DFT results

Nd6MgS8 (space group Fm-3m) was studied in r2SCAN+rVV10, where its mean atomic volume equals 24.6 Å3/atom.
CdSn2As2 (space group R-3m) was studied in r2SCAN, where its density ρ equals 6.72 g/cm^3, its energy above the convex hull of competing phases equals 79 meV atom⁻¹, its E_coh per atom equals 2.75 eV per atom and its electronic density of states at the Fermi level N(EF) equals 0.26 per eV per atom.